{"compound": "the aqueous cleavage of the Si-Si bond of Si(SiH3)(SnH3)(OH)-SiH3 (a cluster model of SiGeSn) by HF2⁻", "system": "3 further explicit waters, etchant at 1 mol/L, associative path", "method": "ωB97M-V/SMD//B3LYP-D4", "remark": "this method missed its lab check; no saddle was found, so a constrained structure stands in for it", "E_elec of the Si–Si cleavage transition state TS2 relative to the sum of the isolated reactant energies [kJ/mol]": -0.6}